{"compound": "Al(001) top electrode / P4mm PbTiO3(001) / SrO-terminated SrRuO3(001) bottom electrode stack under short-circuit conditions", "system": "17 cation planes with TiO2 terminal layers, cubic perovskite SrRuO3 plus fcc Al taking the film's in-plane lattice constant, abrupt single-domain, final polarization downward from spontaneous switching of the opposite starting polarity", "method": "RPBE on r²SCAN+rVV10 geometries", "remark": "not checked against measurements; an electrode reconstructed; carriers spilled into the film in r2SCAN+rVV10, so barriers and fields reflect a pinned band edge, not the interface", "E⊥ in the film (normal to the film plane, negative if opposing P) [MV/cm]": 0.0}
{"compound": "amorphous oxide of In and Zn in the atomic ratio 1:5", "system": "O atom (of a hydroxyl; neighbours Zn at 1.94 Å (which has 4 O), In at 2.02 Å (4 O); H at 1.025 Å; 1.02 Å from the defect) at an O vacancy holding two H (charge +2; as one H on metal and a hydroxyl; the missing O was bonded to 2 In and 2 Zn; nearest metals Zn at 1.9 Å, Zn at 1.9 Å, In at 2.6 Å, In at 2.9 Å and Zn at 3.3 Å)", "method": "LAK ΔSCF on r²SCAN geometries", "remark": "a learned potential made the glass; without the cell's charged background, about 0.2 eV higher per unit of positive charge", "O 1s core-level binding energy shift relative to the O average in the defect-free film [eV]": 0.97}
{"compound": "(2×1)-reconstructed Si(100) surface with each dimer atom capped by a single F", "system": "etch step (*Si)2(*SiF)SiF + Cl2(g) → (*Si)2SiClF + *SiClF (Cl2 breaking the Si-Si dimer bond), 1.18 nm² surface cell", "method": "r²SCAN+rVV10", "barrier ZPE correction (referenced to the adsorbed initial state) [eV]": -0.01, "zero-point vibrational energy (ZPVE) contribution to the transition state energy relative to isolated reactants [eV]": 0.00, "ΔZPE for reactant adsorption [eV]": 0.01}
{"compound": "B3-type AlN with cation-site occupancies of 8.33% Ga and 8.33% Lu", "system": "cell and ions relaxed to zero stress, single Al40Ga4Lu4N48 SQS cell", "method": "HSE06 on r²SCAN+rVV10 geometries", "remark": "not checked against measurements", "ΔEv relative to wurtzite (anion alignment) [eV]": -0.13, "conduction band minimum relative to that of the wurtzite phase, anion-aligned [eV]": -0.70}